Calculated properties

| Formula | Symmetry | Case | Method | Result |
|---|---|---|---|---|
| alpha-Al₂O₃ | - | hydrogen interstitial next to an oxygen vacancy, C1-symmetric defect with net charge -1 | DFT (r2SCAN) | smallest bond length r(H–Al) at the defect centre 1.531 Å; total magnetic moment (spin contribution) 0 μB |
| zinc-blende AlAs | F-43m | hydrogen interstitial next to an arsenic vacancy, Cs geometry, charge q = -2 | DFT (r2SCAN) | shortest H–Al bond length at the defect (64-site supercell, single k-point) 1.629 Å; total magnetic moment (spin contribution) 0 μB |